Within PBEsol ΔSCF on r²SCAN+rVV10 geometries, a Zr atom (in C4H12N2Zr; bonded to 2 N, and to 4 O of the surface) of the adsorbed product of the step O-H* + O-Zr(NMe2)3* → (O)2Zr(NMe2)2* + HNMe2 (earlier: Zr(NMe2)4 binds at O-H and loses NMe2 as HNMe2) on hydroxylated monoclinic ZrO2(-111), with 4.5 bridging OH per nm² (coverage 0.75 per nm²) (remark: its lab check passed, but had no case like this; its calibration, in a metal, may not carry over; the product may have lower forms; less sure for a transition metal in a compound) is found to have a Zr 3d5/2 BE (vs. E_vac of the adsorbate-free surface, one-point calibration to experiment) of 184.90 eV.